Q: What does r²SCAN with HSE06 band edges give for Zr on La's site in La3GaO6 (Cmc21) (site 4a at 0 0.11 0)?
A: The (+/-) transition level above the valence band is 4.15 eV and the (+/-) transition level below the conduction band is 1.33 eV.

Q: What does r2SCAN give for a nitrogen-for-oxygen substitution neighboring copper at an interstitial site in baddeleyite-type hafnium oxide (remark: N_O–Cu_i(+5) may not be converged)?
A: The (5+/4+) transition level above the valence band is -0.27 eV.

Q: What does HSE06 give for S vacancy in Zn2SeS (R3m) (remark: further charges may be stable)?
A: The (2+/0) transition level above the valence band is 1.35 eV, the (2+/0) transition level below the conduction band is 1.26 eV, the (0/2-) transition level above the valence band is 2.42 eV and the (0/2-) transition level below the conduction band is 0.19 eV.

Task: estimate the HSE06 result for interstitial strontium in orthorhombic strontium thioaluminate (SrAl2S4) (Fddd, no. 70) (remark: further charges may be stable).
Answer: (2+/+) double donor level above the valence band 3.63 eV and (2+/+) double donor level below the conduction band 1.18 eV

Task: estimate the DD-RSH-CAM result for a tellurium-site vacancy in rhombohedral Cd4ZnTe5 (R3m, no. 160) (Wyck. 3a, frac. coords. 0 0 0.15) (remark: further charges may be stable).
Answer: (2+/0) transition level above the valence band 1.17 eV and (2+/0) transition level below the conduction band 0.81 eV

Task: estimate the HSE06 result for an indium-for-cadmium substitution in rhombohedral CdGaSbSe (R3m, no. 160).
Answer: (+/0) donor level above the valence band 0.97 eV and donor ionization energy (+/0) 0.00 eV

Q: What does HSE06 give for hydrogen at an interstitial site in tetragonal BaLa2ZnS5 (I4/mcm, no. 140)?
A: The (+/-) transition level above the valence band is 1.98 eV and the (+/-) transition level below the conduction band is 0.36 eV.

Task: estimate the HSE06 result for a scandium-site vacancy in triclinic scandium(III) sulfide (Sc2S3) (P-1, no. 2) (Wyckoff position 2i (0.33, 0.75, 0.75)).
Answer: (-/3-) transition level above the valence band 0.74 eV and (-/3-) transition level below the conduction band 1.49 eV